First-principles data

Formula & Symmetry & Case & Theory & Remark & Result \\
\hline
O4Rb2Ru (010) & Pnma, orthorhombic & O termination above Rb2RuO2, from the bulk band edges & DFT (r2SCAN) & - & electron affinity χ 3.2 eV \\
TlYb (100) & Pm-3m, cubic & a half layer of Tl termination above Yb & DFT (r2SCAN) & - & surface energy γ 1.1 J/m² \\
TeZn & - & tellurium vacancy defect & r²SCAN+rVV10 with HSE06 band edges & - & transition level (2+/0) above Ev 0.85 eV; transition level (2+/0) below Ec 1.47 eV \\
KNaS & Pnma & K vacancy & r²SCAN with HSE06 band edges & further charges may be stable & acceptor level (0/-) above Ev 0.93 eV; acceptor level (0/-) below Ec 2.68 eV \\